First-principles data

Compound  Symmetry  Theory  Remark  Mixing energy relative to Ba₂Li₂HfS₅ and Ba₂Ag₂HfS₅ in the C2/m structure [meV/atom]
Hf₂AgLi₃Ba₄S₁₀  P1  HSE06  doubtful: it includes the strain energy of another functional's geometry  -0.386
Hf₂Ag₃LiBa₄S₁₀  P1  PBEsol  doubtful: the cell and its end members may not have kept one structure  2.774